Computed values

1. Li7CaBi in P3m1, (0001) surface: r²SCAN+rVV10 surface energy 0.6 J/m2
2. Ni9Cu3Ge4P2 in P-62m, hexagonal, (10-11) surface, no spin: r²SCAN surface energy 1.2 J/m2
3. MnGaN2 in Pna21, orthorhombic, (100) surface: r²SCAN surface energy 1.2 J/m2
4. Ba3Si4C6 in P6/mmm, (0001) surface: r²SCAN surface energy 0.4 J/m2
5. Cr2VBO6 in Pnma, orthorhombic, (120) surface: r²SCAN surface energy 1.7 J/m2
6. YThSi2 in C2/c, monoclinic, (001) surface: r²SCAN surface energy 1.1 J/m2
7. Mn3N in Cmcm, orthorhombic, (010) surface: r²SCAN surface energy 1.1 J/m2
8. Ti10O19 in P-1, triclinic, (010) surface: r²SCAN surface energy 1.1 J/m2
9. CaLa2S4 in I-42d, tetragonal, (100) surface: r²SCAN surface energy 0.7 J/m2
10. ZnSi2CN2 in P63mc, hexagonal, (11-20) surface: r²SCAN+rVV10 surface energy 2.4 J/m2
11. MgNi3Cu2 in R3m, rhombohedral, (11-20) surface: r²SCAN surface energy 1.8 J/m2
12. KBa3CaB3N6 in R-3m, rhombohedral, (32-51) surface: r²SCAN (remark: may be polar) surface energy 1.0 J/m2
13. PbCu4Au3O12 in P2, (011) surface: r²SCAN surface energy 1.0 J/m2
14. Cu2S3 in P-3m1, trigonal, (0001) surface: r²SCAN (remark: perhaps lowered by a distortion) surface energy 0.1 J/m2
15. CsWS3 in C2/m, (31-1) surface: r²SCAN+rVV10 surface energy 0.2 J/m2
16. LaLuO3 in Pnma, (001) surface: r²SCAN surface energy 1.3 J/m2